* O3 Os1 Tl1(11-20) in R-3, no. 148, slab thickness = 5.4 Å: HISS calculated E_g^dir 0.687 eV
* Br1 Cs2 F2 I3 in I4mm, no. 107: DFT (LDA) V/N 34.2 Å^3/atom
* Nb1 Pd2 Zr3, (110) surface slab, ~10 Å thick ({110} of the parent cubic lattice), outermost Pd replaced by Ni: DFT-r2SCAN electron work function 3.85 eV
* Nb1 S8 Zr3 in R-3m, no. 166, neutral sulfur monovacancy (next to 3 Zr), vs. pure elements, 24 atoms/cell: DFT-HSE06 (remark: doubtful: it includes the strain energy of another functional's geometry) defect formation energy 3.85 eV
* Ba1 K1 Sb1 in P6_3/mmc, no. 194, calcium on the barium site, site fraction 1/12: DFT-HSE06 (remark: doubtful: it includes the strain energy of another functional's geometry) substitution energy E_sub 0.43 eV
* Co6 P4 Ti1 in P-6m2, no. 187, chlorine on the phosphorus site (6-fold site), site fraction 1/12: r²SCAN+rVV10 substitution energy E_sub 2.82 eV
* Cu2 La2 O5(100) in Pbam, no. 55, slab thickness = 8.1 Å: vdW-DF3-opt1 electron work function 3.71 eV
* C3 Ti3 V1 in Cmcm, no. 63, hafnium on the titanium site (site 2 of 2), site fraction 1/12: rev-vdW-DF2 mean density of states in a window of roughly ±0.4 eV centred on E_F 0.446 states/eV per atom
* Fe6Co in R-3m, (0001) surface, 11.3 Å film: PBEsol+DMFT calculated E_g 0.00 eV
* Ag2 Ge1 Hg1 S4 in I-4, no. 82: DFT-PBEsol calculated E_g 0.33 eV
* Co4 Sc3 Ta1 in P4/mmm, no. 123, neutral antisite scandium on the tantalum sublattice, periodic cell with 32 atoms: DFT-r2SCAN mean outward NN displacement Δr around the defect 0.060 angstrom, maximum host-atom displacement 0.062 angstrom
* B5 Br1 Cu10 In5 Se19 in P1, no. 1: DFT-r2SCAN maximum spin magnetic moment on a single atom 0.307 μB
* Ag8 Ga4 Sr1 in C2/m, no. 12, neutral silver monovacancy (14-fold site), periodic cell with 26 atoms: MS1 mean density of states in a window of roughly ±0.4 eV centred on E_F 0.308 states/eV per atom
* MgNi in P63/mmc, (10-10) surface, 12.9 Å film: DFT (LDA) calculated E_g 0.00 eV
* Ni1 Sn1 Te4 in P2/m, no. 10: DFT-HSE06 mean density of states in a window of roughly ±0.4 eV centred on E_F 0.412 states/eV per atom
* δ′-Ti2N in I41/amd, Au substituting for Ti, 1 in 20: DFT-r2SCAN substitution energy E_sub 3.45 eV
* Be1 Te1 in R-3m, no. 166, arsenic on the tellurium site, site fraction 1/26: PET-OMat-S+D3(BJ) (machine-learned potential) substitution energy E_sub 0.57 eV
* Co1 Mn1 Ni1 Se3 in P2_1/m, no. 11, nanosheet, thickness 1 layer: DFT-r2SCAN (remark: doubtful) total magnetic moment per atom 0.73 μ_B/atom
* Ba1 Ca2 In2 Mg2 in R-3m, no. 166: DFT-PBEsol elastic tensor component C33 37.86 GPa, elastic tensor component C44 19.01 GPa, Poisson's ratio (Hill) 0.207, v_L (polycrystal) 3.893 km s⁻¹, v_t (polycrystal) 2.367 km s⁻¹, Θ_D (elastic) 245.7 K
* Ag3 Au2 La4(11-20) in P-3m1, no. 164, slab thickness = 10.2 Å: DFT-HSE06 (remark: doubtful: it includes the strain energy of another functional's geometry) surface energy γ 0.83 J/m^2
* Ba2 Hg1 Sb2 in Cmc2_1, no. 36, neutral antimony monovacancy (6-fold site), vs. pure elements, 30 atoms/cell: DFT-PBEsol (remark: doubtful) defect formation energy 1.51 eV
* CrSi2-type TaGe2(11-20), slab thickness = 9.1 Å: DFT-HSE06 (remark: doubtful) mean density of states in a window of roughly ±0.2 eV centred on E_F 0.234 states/eV per atom
* Ba1 F6 Pb1 in R-3m, no. 166, oxygen on the fluorine site, x_O = 8.33%: DFT (LDA) net spin magnetic moment per cell 1 μB, maximum spin magnetic moment on a single atom 0.833 μB
* Br2 Lu1 S2 Sc1, nanosheet: DFT-HSE06 calculated maximum bandgap in the neighbourhood of the Fermi energy 3.383 eV, calculated electronic gap between occupied and empty levels 3.383 eV
* Al1 Cu2(10-10) in P-3m1, no. 164, slab thickness = 7.1 Å: HISS (remark: doubtful: the cells may differ in a second way, such as a distortion that only some of them made, so their differences needn't come from the stated change) electron work function 4.45 eV
* BaMn2Bi2 in I4/mmm, (101) surface, 8.6 Å film: DFT-PBEsol (remark: not the ground state) mean NN distance 2.829 angstrom, separation of the film's two opposite outermost atomic planes 7.518 angstrom, shortest nearest-neighbor distance 2.647 angstrom
* Mn1 Ni4 Pd1 in P-1, no. 2: BEEF-vdW total magnetic moment per atom 1.03 μ_B/atom
* BaAuGe in P-6m2: PET-OMat-S (machine-learned potential) E_f -0.66 eV/atom
* Mg5RhCu4 in P4/mmm, Li substituting for Mg (site 2 of 3), 1 in 20: DFT-PBEsol mean density of states in a window of roughly ±0.4 eV centred on E_F 0.313 states/eV per atom
* Se8 Sn2 Ta1 V1 in P2/m, no. 10: r²SCAN+D3(BJ) mean density of states in a window of roughly ±0.4 eV centred on E_F 0.404 states/eV per atom, spin polarisation near the Fermi level 39.12 %, maximum spin magnetic moment on a single atom 1.478 μB
* Pt1 Te6 V2, neutral antisite platinum on the vanadium sublattice in a sheet, vs. pure elements, 27 atoms/cell: DFT-r2SCAN defect formation energy 0.09 eV
* TaVRh6 in P4/mmm, neutral H interstitial, 32-atom cell: rMS-RPBEl mean density of states in a window of roughly ±0.4 eV centred on E_F 0.545 states/eV per atom